First-principles data

LiPdCu [Cmmm] | r²SCAN | magnetization M 0.0 μB/atom
CaPdHg2 [Fm-3m] | r²SCAN | magnetization M 0.0 μB/atom
HgInPb [P3m1] | r²SCAN | magnetization M 0.0 μB/atom
ScSiCl [P4/nmm] | r²SCAN | magnetization M 0.0 μB/atom
PbTa2Se4 [Imm2] | r²SCAN | magnetization M 0.0 μB/atom
La3ZrBi2Sb3 [P63/mcm] | r²SCAN+rVV10 | magnetization M 0.0 μB/atom
TlCl [Pm-3m] | r²SCAN | magnetization M 0.0 μB/atom
Zr3SnO8 [I-42m] | r²SCAN | magnetization M 0.0 μB/atom
CaSc2Se4 [P2/m] | r²SCAN+rVV10 | magnetization M 0.0 μB/atom
TaO(PO4) [P2_1] | r²SCAN | magnetization M 0.0 μB/atom
RbIBr2 [P2_1/m] | r²SCAN+rVV10 | magnetization M 0.0 μB/atom
NaCu3Te2 [C2/m] | r²SCAN | magnetization M 0.0 μB/atom
ScI3 [R-3] | r²SCAN+rVV10 | magnetization M 0.0 μB/atom
RbGeS2 [C2/m] | r²SCAN+rVV10 | magnetization M 0.0 μB/atom
AuSiAs [Cc] | optB86b-vdW | magnetization M 0.0 μB/atom
NaICl4 [C2/m] | r²SCAN | magnetization M 0.0 μB/atom